CF4 adsorbate on the clean (111) surface of palladium, molecular adsorption, coverage 0.95 nm⁻² / r2SCAN+rVV10 / shortest nonbonded distance from adsorbate F to surface Pd: 3.08 Å / largest change in C-F bond length on adsorption: -0.003 Å